First-principles data

## HfZrB4 (space group P6/mmm), (11-20) surface, 4.7 Å film
MACE-MPA-0 (machine-learned potential) results
E_surf: 3.04 J m⁻²

## LaPtAuAl5 intermetallic (space group #44), (010) surface plane, 10.9 Å film
PET-OMat-S (machine-learned potential) results
E_surf: 1.12 J m⁻²

## orthorhombic CsMnO4, (001) surface plane, 4.0 Å film
r2SCAN+rVV10 results
E_surf: 0.20 J m⁻²

## Zr6N5 (zirconium nitride) (space group #12), (110) surface plane, 9.3 Å film
DFT-r2SCAN results
E_surf: 2.33 J m⁻²

## Sr2PdGa10 intermetallic (space group #139), (101) surface plane, 8.6 Å film
DFT-HSE06 results
remark: doubtful: it includes the strain energy of another functional's geometry
E_surf: 0.87 J m⁻²

## WIrO4 (space group Cmmm), (010) surface, 10.0 Å film
DFT-r2SCAN results
E_surf: 1.07 J m⁻²

## Zr2Ni2GaSb (zirconium nickel gallium antimonide) (space group #122), (110) surface plane, 6.3 Å film
MACE-MPA-0 (machine-learned potential) results
E_surf: 1.54 J m⁻²

## Hg3ZnTe4 (space group R3m), (11-20) surface, 11.3 Å film
DFT-HSE06 results
remark: doubtful: it includes the strain energy of another functional's geometry
E_surf: 0.14 J m⁻²

## IrRh3 (space group Pm-3m), (111) surface, 4.4 Å film
PET-MAD-S 1.6 (machine-learned potential) results
E_surf: 2.47 J m⁻²

## Y3FeAl3Sn2 intermetallic (space group #189), (10-10) surface plane, 12.4 Å film
PET-OMat-S (machine-learned potential) results
E_surf: 0.90 J m⁻²

## RbCl2F (space group #8), (010) surface plane, 11.5 Å film
PET-MAD-S 1.6 (machine-learned potential) results
E_surf: 0.13 J m⁻²

## AlB2-type TiB2, (10-11) surface plane, 6.1 Å film
SevenNet-0 (machine-learned potential) results
E_surf: 2.62 J m⁻²

## CaHfO3 (calcium hafnium oxide) (space group #148), (11-20) surface plane, 8.3 Å film
DFT-HSE06 results
E_surf: 1.31 J m⁻²

## AlNbO4 (aluminum niobium oxide) (space group #13), (001) surface plane, 9.7 Å film
DFT-PBEsol results
E_surf: 1.46 J m⁻²

## Na2Li2SrP2 (sodium lithium strontium phosphide) (space group #166), (11-20) surface plane, 4.4 Å film
SevenNet-l3i5 (machine-learned potential) results
E_surf: 0.49 J m⁻²

## Mg3WRh4 intermetallic (space group #139), (100) surface plane, 4.3 Å film
r2SCAN+D3(BJ)-ATM results
remark: doubtful: it includes the strain energy of another functional's geometry
E_surf: 1.93 J m⁻²

## NiB (nickel boride) (space group #141), (110) surface plane, 5.2 Å film
r2SCAN+rVV10 results
E_surf: 1.97 J m⁻²

## Ba2SrS3 (barium strontium sulfide) (space group #71), (100) surface plane, 11.0 Å film
DFT (LDA) results
remark: doubtful: it includes the strain energy of another functional's geometry
E_surf: 0.85 J m⁻²

## Nb4Ru5Co intermetallic (space group #12), (010) surface plane, 8.4 Å film
PET-OMat-S (machine-learned potential) results
E_surf: 2.33 J m⁻²

## Pd2Au8Al intermetallic (space group #12), (100) surface plane, 20.7 Å film
DFT-PBEsol results
E_surf: 1.46 J m⁻²

## Ti2Pd2Ag (space group P4/mbm), (100) surface, 3.7 Å film
optB88-vdW results
remark: doubtful: it includes the strain energy of another functional's geometry
E_surf: 1.72 J m⁻²

## Pb2SnS3 (lead tin sulfide) (space group #59), (010) surface plane, 6.2 Å film
DFT-PBEsol results
E_surf: 0.51 J m⁻²

## VMoN2 (vanadium molybdenum nitride) (space group #187), (11-20) surface plane, 8.4 Å film
DFT-r2SCAN results
E_surf: 2.74 J m⁻²

## BaIr intermetallic (space group #166), (11-20) surface plane, 6.5 Å film
DFT-PBEsol results
E_surf: 0.77 J m⁻²

## Zr2PtGe2 (zirconium platinum germanide) (space group #127), (100) surface plane, 6.5 Å film
PET-OMat-S (machine-learned potential) results
E_surf: 1.49 J m⁻²

## BeZnS2 (beryllium zinc sulfide) (space group #31), (010) surface plane, 7.2 Å film
DFT-r2SCAN results
E_surf: 0.61 J m⁻²

## ZnSe (zinc selenide) (space group #160), (11-20) surface plane, 10.0 Å film
Stillinger-Weber (force field) results
E_surf: 0.95 J m⁻²
experiment: ZnSe (F-43m): surface energy 0.6 J/m² ((110) face, fracture energy, fracture experiments)

## La2Ni2Ga intermetallic (space group #65), (110) surface plane, 11.3 Å film
rev-vdW-DF2 results
remark: doubtful: it includes the strain energy of another functional's geometry
E_surf: 1.32 J m⁻²

## Cu2SiSe3 (space group #36), (100) surface plane, 11.5 Å film
DFT-r2SCAN results
E_surf: 0.22 J m⁻²

## Cd5S2Se2Te (space group Cm), (010) surface, 8.6 Å film
HISS results
remark: doubtful: it includes the strain energy of another functional's geometry
E_surf: 0.34 J m⁻²

## ordered CrW0.5Mo0.5N2 (space group #187), (11-20) surface plane, 5.6 Å film
SevenNet-0 (machine-learned potential) results
E_surf: 1.22 J m⁻²

## ordered Ta0.8Nb0.2Mo (space group #123), (110) surface plane, 4.5 Å film
HSEsol results
remark: doubtful: it includes the strain energy of another functional's geometry
E_surf: 3.23 J m⁻²